First-principles data

Crystal & System & Theory & Remark & Result \\
\hline
gas-phase silylation Ni(CH2CHCH2)Cp + SiH4 → Ni(CH2CHCH2)(SiH3) + CpH & - & transition-state theory with Eckart tunneling on PBE0-D3(BJ)//ωB97X-D3(BJ) & not checked against measurements; part of the path wasn't followed, so the barrier may be higher & base-10 logarithm of the limiting high-pressure rate constant k$_∞$ in cm³ molecule⁻¹ s⁻¹ at 100 °C -29.3; base-10 logarithm of the limiting high-pressure rate constant k$_∞$ in cm³ molecule⁻¹ s⁻¹ at 200 °C -24.6; base-10 logarithm of the limiting high-pressure rate constant k$_∞$ in cm³ molecule⁻¹ s⁻¹ at 300 °C -22.1; base-10 logarithm of the limiting high-pressure rate constant k$_∞$ in cm³ molecule⁻¹ s⁻¹ at 400 °C -20.6 \\
gas-phase reaction HCl + Si(NH2)4 → NH3 + SiCl(NH2)3 & second reactant: a molecular model of an amino group; surface modeled: silicon nitride & transition-state theory with Eckart tunneling on CCSD(T)//ωB97X-D3(BJ) & not checked against measurements; overstated, as the saddle lies below the reactants & base-10 logarithm of the limiting high-pressure rate constant k$_∞$ in cm³ molecule⁻¹ s⁻¹ at 100 °C -12.3; base-10 logarithm of the limiting high-pressure rate constant k$_∞$ in cm³ molecule⁻¹ s⁻¹ at 200 °C -12.5; base-10 logarithm of the limiting high-pressure rate constant k$_∞$ in cm³ molecule⁻¹ s⁻¹ at 300 °C -12.6; base-10 logarithm of the limiting high-pressure rate constant k$_∞$ in cm³ molecule⁻¹ s⁻¹ at 400 °C -12.6 \\
gas-phase reaction WF6 + Si(OH)2(OSiH3)2 → W(OSi(OH)(OSiH3)2)F5 + HF & second reactant: a molecular model of a geminal silanol; surface modeled: silica & transition-state theory with Eckart tunneling on r2SCAN-D4//ωB97X-D3(BJ) & not checked against measurements & base-10 logarithm of the limiting high-pressure rate constant k$_∞$ in cm³ molecule⁻¹ s⁻¹ at 100 °C -22.3; base-10 logarithm of the limiting high-pressure rate constant k$_∞$ in cm³ molecule⁻¹ s⁻¹ at 200 °C -21.0; base-10 logarithm of the limiting high-pressure rate constant k$_∞$ in cm³ molecule⁻¹ s⁻¹ at 300 °C -20.1; base-10 logarithm of the limiting high-pressure rate constant k$_∞$ in cm³ molecule⁻¹ s⁻¹ at 400 °C -19.5 \\
the gas-phase protolysis SnCl2 + HCOOH → Sn(HCOO)Cl + HCl & - & transition-state theory with Eckart tunneling on r2SCAN-D4//ωB97X-D3(BJ) & the same calculation in ωB97M-V missed its lab check on rates & base-10 logarithm of the limiting high-pressure rate constant k$_∞$ in cm³ molecule⁻¹ s⁻¹ at 100 °C -14.0; base-10 logarithm of the limiting high-pressure rate constant k$_∞$ in cm³ molecule⁻¹ s⁻¹ at 200 °C -14.0; base-10 logarithm of the limiting high-pressure rate constant k$_∞$ in cm³ molecule⁻¹ s⁻¹ at 300 °C -14.0; base-10 logarithm of the limiting high-pressure rate constant k$_∞$ in cm³ molecule⁻¹ s⁻¹ at 400 °C -14.0 \\
gas-phase abstraction reaction of H atoms with MoO$_2$F$_2$ to give MoO$_2$F and HF & - & transition-state theory with Eckart tunneling on PBE0-D3(BJ)//ωB97X-D3(BJ) & not checked against measurements & base-10 logarithm of the limiting high-pressure rate constant k$_∞$ in cm³ molecule⁻¹ s⁻¹ at 100 °C -18.1; base-10 logarithm of the limiting high-pressure rate constant k$_∞$ in cm³ molecule⁻¹ s⁻¹ at 200 °C -16.6; base-10 logarithm of the limiting high-pressure rate constant k$_∞$ in cm³ molecule⁻¹ s⁻¹ at 300 °C -15.5; base-10 logarithm of the limiting high-pressure rate constant k$_∞$ in cm³ molecule⁻¹ s⁻¹ at 400 °C -14.8 \\
gas-phase reaction SiH(CH$_3$)$_3$ + CH$_3$OH → Si(CH$_3$)$_3$(OCH$_3$) + H$_2$ & - & transition-state theory with Eckart tunneling on PBE0-D3(BJ)//ωB97X-D3(BJ) & the same calculation in ωB97M-V missed its lab check on rates & base-10 logarithm of the limiting high-pressure rate constant k$_∞$ in cm³ molecule⁻¹ s⁻¹ at 100 °C -33.0; base-10 logarithm of the limiting high-pressure rate constant k$_∞$ in cm³ molecule⁻¹ s⁻¹ at 200 °C -29.1; base-10 logarithm of the limiting high-pressure rate constant k$_∞$ in cm³ molecule⁻¹ s⁻¹ at 300 °C -26.4; base-10 logarithm of the limiting high-pressure rate constant k$_∞$ in cm³ molecule⁻¹ s⁻¹ at 400 °C -24.5 \\
the gas-phase ligand exchange SiCl(CH3)3 + SiH2Cl2 → SiCl2(CH3)2 + SiH2ClCH3 & - & transition-state theory with Eckart tunneling on CCSD(T)//ωB97X-D3(BJ) & not checked against measurements & base-10 logarithm of the limiting high-pressure rate constant k$_∞$ in cm³ molecule⁻¹ s⁻¹ at 100 °C -50.4; base-10 logarithm of the limiting high-pressure rate constant k$_∞$ in cm³ molecule⁻¹ s⁻¹ at 200 °C -43.1; base-10 logarithm of the limiting high-pressure rate constant k$_∞$ in cm³ molecule⁻¹ s⁻¹ at 300 °C -38.3; base-10 logarithm of the limiting high-pressure rate constant k$_∞$ in cm³ molecule⁻¹ s⁻¹ at 400 °C -34.9 \\
gas-phase reaction Hf(CH3O)(MeCp)2(CH3) + Si(OH)(NH2)3 → Hf(OSi(NH2)3)(MeCp)2(CH3) + CH3OH & second reactant: a molecular model of a silanol on nitride; surface modeled: silicon nitride & transition-state theory with Eckart tunneling on ωB97M-V//ωB97X-D3(BJ) & not checked against measurements; overstated, as the saddle lies below the reactants & base-10 logarithm of the limiting high-pressure rate constant k$_∞$ in cm³ molecule⁻¹ s⁻¹ at 100 °C -16.2; base-10 logarithm of the limiting high-pressure rate constant k$_∞$ in cm³ molecule⁻¹ s⁻¹ at 200 °C -16.5; base-10 logarithm of the limiting high-pressure rate constant k$_∞$ in cm³ molecule⁻¹ s⁻¹ at 300 °C -16.6; base-10 logarithm of the limiting high-pressure rate constant k$_∞$ in cm³ molecule⁻¹ s⁻¹ at 400 °C -16.7 \\
gas-phase silylation RuCp2 + SiH4 → Ru(SiH3)Cp + CpH & - & transition-state theory with Eckart tunneling on r2SCAN-D4//ωB97X-D3(BJ) & not checked against measurements; in ωB97M-V at 300 °C it's limited by the products' separation, so only an upper bound & base-10 logarithm of the limiting high-pressure rate constant k$_∞$ in cm³ molecule⁻¹ s⁻¹ at 100 °C -50.8; base-10 logarithm of the limiting high-pressure rate constant k$_∞$ in cm³ molecule⁻¹ s⁻¹ at 200 °C -41.2; base-10 logarithm of the limiting high-pressure rate constant k$_∞$ in cm³ molecule⁻¹ s⁻¹ at 300 °C -34.9; base-10 logarithm of the limiting high-pressure rate constant k$_∞$ in cm³ molecule⁻¹ s⁻¹ at 400 °C -30.5 \\
vapor-phase exchange reaction of Co(CH$_2$CHCH$_2$)(CO)$_3$ with SiH$_3$N(CH$_3$)$_2$ yielding Co(N(CH$_3$)$_2$)(CO)$_3$ and SiH$_3$CH$_2$CHCH$_2$ & - & transition-state theory with Eckart tunneling on PW6B95-D3(BJ)//ωB97X-D3(BJ) & not checked against measurements; needs a change of spin, so may be far slower & log10 of the HPL rate coefficient (cm³ molecule⁻¹ s⁻¹) on the triplet PES at 100 °C -38.7; log10 of the HPL rate coefficient (cm³ molecule⁻¹ s⁻¹) on the triplet PES at 200 °C -33.6; log10 of the HPL rate coefficient (cm³ molecule⁻¹ s⁻¹) on the triplet PES at 300 °C -30.2; log10 of the HPL rate coefficient (cm³ molecule⁻¹ s⁻¹) on the triplet PES at 400 °C -27.8 \\
homogeneous gas-phase reaction of the Ti(N(CH$_3$)$_2$)4 precursor with SiH$_4$ (silylated product Ti(N(CH$_3$)$_2$)3(SiH$_3$), byproduct HN(CH$_3$)$_2$) & - & transition-state theory with Eckart tunneling on PBE0-D3(BJ)//ωB97X-D3(BJ) & not checked against measurements & base-10 logarithm of the limiting high-pressure rate constant k$_∞$ in cm³ molecule⁻¹ s⁻¹ at 100 °C -28.9; base-10 logarithm of the limiting high-pressure rate constant k$_∞$ in cm³ molecule⁻¹ s⁻¹ at 200 °C -25.5; base-10 logarithm of the limiting high-pressure rate constant k$_∞$ in cm³ molecule⁻¹ s⁻¹ at 300 °C -23.3; base-10 logarithm of the limiting high-pressure rate constant k$_∞$ in cm³ molecule⁻¹ s⁻¹ at 400 °C -21.7 \\
the gas-phase ligand exchange NbF5 + BCl3 → NbClF4 + BCl2F & - & transition-state theory with Eckart tunneling on ωB97M-V//ωB97X-D3(BJ) & not checked against measurements; overstated, as the saddle lies below the reactants & base-10 logarithm of the limiting high-pressure rate constant k$_∞$ in cm³ molecule⁻¹ s⁻¹ at 100 °C -14.1; base-10 logarithm of the limiting high-pressure rate constant k$_∞$ in cm³ molecule⁻¹ s⁻¹ at 200 °C -14.1; base-10 logarithm of the limiting high-pressure rate constant k$_∞$ in cm³ molecule⁻¹ s⁻¹ at 300 °C -14.1; base-10 logarithm of the limiting high-pressure rate constant k$_∞$ in cm³ molecule⁻¹ s⁻¹ at 400 °C -14.1 \\
gas-phase reaction Mo(cyclo[CH2CHCHCHCHCHCH])(CO)2 + cyclo[NHSiH2NHSiH2] → MoH(cyclo[CH2CHCHCHCHCHCH])(cyclo[NSiH2NHSiH2])(CO)2 & second reactant: a molecular model of a silazane ring of two Si; surface modeled: silicon nitride & transition-state theory with Eckart tunneling on PW6B95-D3(BJ)//ωB97X-D3(BJ) & not checked against measurements; a structure keeps a stray imaginary mode & base-10 logarithm of the limiting high-pressure rate constant k$_∞$ in cm³ molecule⁻¹ s⁻¹ at 100 °C -16.5; base-10 logarithm of the limiting high-pressure rate constant k$_∞$ in cm³ molecule⁻¹ s⁻¹ at 200 °C -16.3; base-10 logarithm of the limiting high-pressure rate constant k$_∞$ in cm³ molecule⁻¹ s⁻¹ at 300 °C -16.1; base-10 logarithm of the limiting high-pressure rate constant k$_∞$ in cm³ molecule⁻¹ s⁻¹ at 400 °C -15.9 \\
gas-phase reaction Al(CH3CH(CH3)O)(CH3)2 + Si(NH2)4 → Al(CH3)2(NH2) + Si(NH2)3(OCH(CH3)2) & second reactant: a molecular model of an amino group; surface modeled: silicon nitride & transition-state theory with Eckart tunneling on r2SCAN-D4//ωB97X-D3(BJ) & not checked against measurements; the pair has a much lower bound form, so the molecule may stay on the site instead; overstated, as the saddle lies below the reactants & base-10 logarithm of the limiting high-pressure rate constant k$_∞$ in cm³ molecule⁻¹ s⁻¹ at 100 °C -9.9; base-10 logarithm of the limiting high-pressure rate constant k$_∞$ in cm³ molecule⁻¹ s⁻¹ at 200 °C -11.2; base-10 logarithm of the limiting high-pressure rate constant k$_∞$ in cm³ molecule⁻¹ s⁻¹ at 300 °C -12.2; base-10 logarithm of the limiting high-pressure rate constant k$_∞$ in cm³ molecule⁻¹ s⁻¹ at 400 °C -12.8 \\
the gas-phase ligand exchange SiBr4 + Si2H6 → SiHBr3 + SiH3SiH2Br & - & transition-state theory with Eckart tunneling on CCSD(T)//ωB97X-D3(BJ) & not checked against measurements; its basis overbinds saddles with such heavy atoms, so the barrier is probably too low & base-10 logarithm of the limiting high-pressure rate constant k$_∞$ in cm³ molecule⁻¹ s⁻¹ at 100 °C -39.3; base-10 logarithm of the limiting high-pressure rate constant k$_∞$ in cm³ molecule⁻¹ s⁻¹ at 200 °C -34.0; base-10 logarithm of the limiting high-pressure rate constant k$_∞$ in cm³ molecule⁻¹ s⁻¹ at 300 °C -30.5; base-10 logarithm of the limiting high-pressure rate constant k$_∞$ in cm³ molecule⁻¹ s⁻¹ at 400 °C -28.1 \\
gas-phase ligand exchange MoH2Cp2 + SiH3N(CH3)2 → MoH(N(CH3)2)Cp2 + SiH4 & - & transition-state theory with Eckart tunneling on PBE0-D3(BJ)//ωB97X-D3(BJ) & not checked against measurements; part of the path wasn't followed, so the barrier may be higher & base-10 logarithm of the limiting high-pressure rate constant k$_∞$ in cm³ molecule⁻¹ s⁻¹ at 100 °C -48.1; base-10 logarithm of the limiting high-pressure rate constant k$_∞$ in cm³ molecule⁻¹ s⁻¹ at 200 °C -41.4; base-10 logarithm of the limiting high-pressure rate constant k$_∞$ in cm³ molecule⁻¹ s⁻¹ at 300 °C -37.0; base-10 logarithm of the limiting high-pressure rate constant k$_∞$ in cm³ molecule⁻¹ s⁻¹ at 400 °C -33.8 \\
abstraction reaction MoOF$_4$ + CH$_3$ → MoOF$_3$ + CH$_3$F in the gas phase & - & transition-state theory with Eckart tunneling on PBE0-D3(BJ)//ωB97X-D3(BJ) & not checked against measurements & base-10 logarithm of the limiting high-pressure rate constant k$_∞$ in cm³ molecule⁻¹ s⁻¹ at 100 °C -16.0; base-10 logarithm of the limiting high-pressure rate constant k$_∞$ in cm³ molecule⁻¹ s⁻¹ at 200 °C -15.2; base-10 logarithm of the limiting high-pressure rate constant k$_∞$ in cm³ molecule⁻¹ s⁻¹ at 300 °C -14.6; base-10 logarithm of the limiting high-pressure rate constant k$_∞$ in cm³ molecule⁻¹ s⁻¹ at 400 °C -14.2 \\
formation of WH(SiHCl$_2$)(CO)$_5$ from W(CO)$_5$ and SiH$_2$Cl$_2$ by gas-phase oxidative addition & - & transition-state theory with Eckart tunneling on PW6B95-D3(BJ)//ωB97X-D3(BJ) & the same calculation in ωB97M-V missed its lab check on rates; overstated, as the saddle lies below the reactants; may be far slower at low pressure & base-10 logarithm of the limiting high-pressure rate constant k$_∞$ in cm³ molecule⁻¹ s⁻¹ at 100 °C -11.2; base-10 logarithm of the limiting high-pressure rate constant k$_∞$ in cm³ molecule⁻¹ s⁻¹ at 200 °C -12.0; base-10 logarithm of the limiting high-pressure rate constant k$_∞$ in cm³ molecule⁻¹ s⁻¹ at 300 °C -12.5; base-10 logarithm of the limiting high-pressure rate constant k$_∞$ in cm³ molecule⁻¹ s⁻¹ at 400 °C -12.8 \\
gas-phase abstraction Cu(iPr-amd) + CH3 → Cu(CH3CH(CH3)NC(CH3)NC(CH3)CH3) + CH4 & iPr-amd: N,N'-diisopropylacetamidinate & transition-state theory with Eckart tunneling on PW6B95-D3(BJ)//ωB97X-D3(BJ) & not checked against measurements; overstated, as the saddle lies below the reactants & base-10 logarithm of the limiting high-pressure rate constant k$_∞$ in cm³ molecule⁻¹ s⁻¹ at 100 °C -9.3; base-10 logarithm of the limiting high-pressure rate constant k$_∞$ in cm³ molecule⁻¹ s⁻¹ at 200 °C -9.5; base-10 logarithm of the limiting high-pressure rate constant k$_∞$ in cm³ molecule⁻¹ s⁻¹ at 300 °C -10.0; base-10 logarithm of the limiting high-pressure rate constant k$_∞$ in cm³ molecule⁻¹ s⁻¹ at 400 °C -10.4 \\
gas-phase protolysis WH2Cp2 + HI → WH2CpI + CpH & - & transition-state theory with Eckart tunneling on PBE0-D3(BJ)//ωB97X-D3(BJ) & the same calculation in ωB97M-V missed its lab check on rates & base-10 logarithm of the limiting high-pressure rate constant k$_∞$ in cm³ molecule⁻¹ s⁻¹ at 100 °C -25.0; base-10 logarithm of the limiting high-pressure rate constant k$_∞$ in cm³ molecule⁻¹ s⁻¹ at 200 °C -21.6; base-10 logarithm of the limiting high-pressure rate constant k$_∞$ in cm³ molecule⁻¹ s⁻¹ at 300 °C -20.1; base-10 logarithm of the limiting high-pressure rate constant k$_∞$ in cm³ molecule⁻¹ s⁻¹ at 400 °C -19.1 \\
gas-phase reaction HfCp2Cl2 + SiH3OSiOSiH3 → Hf(SiCl(OSiH3)2)Cp2Cl & second reactant: a molecular model of a twofold Si, which is a silylene; surface modeled: silica & transition-state theory with Eckart tunneling on r2SCAN-D4//ωB97X-D3(BJ) & not checked against measurements; overstated, as the saddle lies below the reactants & base-10 logarithm of the limiting high-pressure rate constant k$_∞$ in cm³ molecule⁻¹ s⁻¹ at 100 °C -13.1; base-10 logarithm of the limiting high-pressure rate constant k$_∞$ in cm³ molecule⁻¹ s⁻¹ at 200 °C -13.8; base-10 logarithm of the limiting high-pressure rate constant k$_∞$ in cm³ molecule⁻¹ s⁻¹ at 300 °C -14.2; base-10 logarithm of the limiting high-pressure rate constant k$_∞$ in cm³ molecule⁻¹ s⁻¹ at 400 °C -14.5 \\
the gas-phase ligand exchange WF6 + SiH2I2 → WF5I + SiH2FI & - & transition-state theory with Eckart tunneling on PW6B95-D3(BJ)//ωB97X-D3(BJ) & not checked against measurements & base-10 logarithm of the limiting high-pressure rate constant k$_∞$ in cm³ molecule⁻¹ s⁻¹ at 100 °C -30.9; base-10 logarithm of the limiting high-pressure rate constant k$_∞$ in cm³ molecule⁻¹ s⁻¹ at 200 °C -27.6; base-10 logarithm of the limiting high-pressure rate constant k$_∞$ in cm³ molecule⁻¹ s⁻¹ at 300 °C -25.3; base-10 logarithm of the limiting high-pressure rate constant k$_∞$ in cm³ molecule⁻¹ s⁻¹ at 400 °C -23.8 \\
gas-phase abstraction Ru(EtCp)2 + CH3 → Ru(cyclo[C(CHCH3)CHCHCHCH])(EtCp) + CH4 & - & transition-state theory with Eckart tunneling on PW6B95-D3(BJ)//ωB97X-D3(BJ) & not checked against measurements & base-10 logarithm of the limiting high-pressure rate constant k$_∞$ in cm³ molecule⁻¹ s⁻¹ at 100 °C -16.9; base-10 logarithm of the limiting high-pressure rate constant k$_∞$ in cm³ molecule⁻¹ s⁻¹ at 200 °C -16.1; base-10 logarithm of the limiting high-pressure rate constant k$_∞$ in cm³ molecule⁻¹ s⁻¹ at 300 °C -15.6; base-10 logarithm of the limiting high-pressure rate constant k$_∞$ in cm³ molecule⁻¹ s⁻¹ at 400 °C -15.1 \\
gas-phase formation of BBr$_2$SiH$_3$ and HBr from BBr$_3$ and SiH$_4$ by silylation & - & transition-state theory with Eckart tunneling on r2SCAN-D4//ωB97X-D3(BJ) & not checked against measurements & base-10 logarithm of the limiting high-pressure rate constant k$_∞$ in cm³ molecule⁻¹ s⁻¹ at 100 °C -31.2; base-10 logarithm of the limiting high-pressure rate constant k$_∞$ in cm³ molecule⁻¹ s⁻¹ at 200 °C -27.3; base-10 logarithm of the limiting high-pressure rate constant k$_∞$ in cm³ molecule⁻¹ s⁻¹ at 300 °C -24.7; base-10 logarithm of the limiting high-pressure rate constant k$_∞$ in cm³ molecule⁻¹ s⁻¹ at 400 °C -22.8 \\